Computed values

BiSbSeTe2 [R3m], sheet, 1 layer by LAK (remark: doubtful) => CBM depth below vacuum 4.1 eV
(11-20)-oriented wurtzite BN surface, d_slab = 5.1 Å by DFT-PBE => ionisation energy 6.6 eV
rock-salt LiCl [Fm-3m], (001) surface, 12.9 Å film by PBE+D3 => ionisation energy 6.9 eV
intermetallic PtNi7 [C2/m] by EAM (force field) => bulk modulus B_0 199 GPa